MgCrRh2 (P4/mmm, tetragonal) | r2SCAN | NN Cr–Rh separation 2.64 angstrom | NN Mg–Rh separation 2.64 angstrom
Ag3PuCl8 (C2/m, monoclinic) | HSE06 | computed band-gap energy 0.00 eV
MnInZrS3 (Cmcm, orthorhombic) | r2SCAN | d ln μ/d ln V of the magnetic moment μ 0.08 | hydrostatic bulk modulus 27.5 GPa
YPd5Sn (P4/mmm, tetragonal) | r2SCAN | volume-specific absorption cross-section σ_abs/V of a small sphere in H₂O (400–700 nm) 15 μm²/μm³ | volume-specific absorption cross-section σ_abs/V of a small sphere in H₂O (700–1350 nm) 3.6 μm²/μm³
LaAuSn (P63/mmc) | r2SCAN | 5d-projected electron count per La site in the occupied bands 2.0 | occupied La 5d band centre relative to E_F -2.67 eV | 4f-projected electron count per La site in the occupied bands 0.2 | occupied La 4f band centre relative to E_F -1.83 eV | 5d-projected electron count per Au site in the occupied bands 9.6 | occupied Au 5d band centre relative to E_F -5.15 eV
AgPdRhO4 (Imma, orthorhombic) | r2SCAN | 2p-projected electron count per O site in the occupied bands 4.9 | mean energy of the filled oxygen 2p states measured from the valence band edge -4.71 eV
Fr2RbScI6 (Fm-3m, cubic) | r²SCAN+rVV10 | hull distance 50 meV per atom | ρ_calc 4.56 g/cm^3 | formation energy per atom including spin-orbit coupling -1.584 eV atom⁻¹
LiVF3 (R3c, rhombohedral) | r²SCAN+U shifted to the HSE06 gap | threshold energy for direct absorption of 1 per micrometer 4.62 eV | computed absorption edge offset above E_g 0.85 eV | threshold energy for direct absorption of 10 per micrometer 5.12 eV | linear absorption coefficient (direct transitions, 589 nm) 0.00 per μm | ideal solar cell efficiency for a 0.5 μm thick absorber with direct absorption only 0.0 %
La2PdAl7 (I41md, tetragonal) | r2SCAN | average Bader charge of La 1.38 e | average Bader charge of Pd -2.92 e | average Bader charge of Al 0.02 e
KPO3 (Pnma, orthorhombic) | r2SCAN | computed band-gap energy 5.69 eV
MgIr4 (I4/m, tetragonal) | r2SCAN | ε″ (interband, 3 eV) 22 | ε″ (interband, 5 eV) 7.1
InV(BF4)F2 (P1, triclinic) | r²SCAN+U+rVV10 | mean Bader basin volume V_Bader of In 33.7 Å^3 | mean Bader basin volume V_Bader of V 11.5 Å^3 | mean Bader basin volume V_Bader of B 1.0 Å^3 | mean Bader basin volume V_Bader of F 15.3 Å^3
AgAlP2S6 (Fdd2, orthorhombic) | r2SCAN | r2SCAN E_g w/o SOC 2.47 eV
TiCu6Be6 (Immm) | r2SCAN | unscreened Drude plasma frequency ħω_p 3.99 eV | lowest principal unscreened plasma frequency 3.82 eV | lowest bulk plasmon energy 16.97 eV | quasi-static Q_LSPR (−ε_1/ε_2) at 633 nm 0.54 | solar absorptivity of the opaque material 34 % | luminous transmittance T_lum for a 10 nm thin film 26 %
Ni3ZnB (P63/mmc, hexagonal) | r2SCAN | color coordinate L* 77 | CIE a* 6 | CIELAB b* 23 | CIELAB chroma C* 24
MnSb3(PO4)6 (P1, triclinic) | r²SCAN+U | K/μ 1.88 | longitudinal speed of sound 5.75 km s⁻¹ | v_t 3.21 km s⁻¹ | Debye sound velocity v_D 3.57 km s⁻¹ | Debye temp. 452 K | κ_L,min 1.2 W m-1 K-1